DFT results

According to r2SCAN+rVV10, the (10-1) facet of monoclinic Bi$_{2}$Sc$_{3}$Te (space group No. 12) (terminated by Bi2Sc3Te over Bi2Sc3Te) has an average surface stress (f$_{xx}$ + f$_{yy}$)/2 (positive in tension) of 1.5 N/m.
At the r²SCAN level, the (103) facet of tetragonal ErMn$_{2}$Si$_{2}$ (space group No. 139) (terminated by Mn over Si) shows an average surface stress (f$_{xx}$ + f$_{yy}$)/2 (positive in tension) of -0.5 N/m.
According to r2SCAN+rVV10, the (010) surface of Sc3Sb2Te (space group Immm) (ending in Sc3Sb2Te over Sc3Sb2Te) has an average surface stress (f$_{xx}$ + f$_{yy}$)/2 (positive in tension) of 1.4 N/m.
At the r²SCAN level, the (011) facet of orthorhombic GeIr (space group No. 62) (terminated by Ge over Ir) shows an average surface stress (f$_{xx}$ + f$_{yy}$)/2 (positive in tension) of 0.4 N/m.